Q: What does r²SCAN give for Fr2AmF6 in P-3m1?
A: The mean Bader basin volume (Fr) is 38.7 Å³, the mean Bader basin volume (Am) is 16.0 Å³ and the mean Bader basin volume (F) is 17.0 Å³.

Q: What does r²SCAN give for Rb2PaOs3O12 in C2, No. 5?
A: The volume is 15.7 Å³/atom.